{"formula": "cubic CdTe", "sg": "F4̄3m, #216", "case": "one-dimensional strain normal to (100), laterally clamped", "xc": "r²SCAN", "remark": "past the first instability in r2SCAN", "separation of the cadmium–tellurium neighbours most extended by the load at 27% applied tensile strain [angstrom]": 3.114, "separation of the cadmium–tellurium neighbours most extended by the load at 30% applied tensile strain [angstrom]": 3.147, "separation of the cadmium–tellurium neighbours most extended by the load at 33% applied tensile strain [angstrom]": 3.181, "separation of the cadmium–tellurium neighbours most extended by the load at 36% applied tensile strain [angstrom]": 3.215, "separation of the cadmium–tellurium neighbours most extended by the load at 39% applied tensile strain [angstrom]": 3.249, "separation of the cadmium–tellurium neighbours most extended by the load at 42% applied tensile strain [angstrom]": 3.283}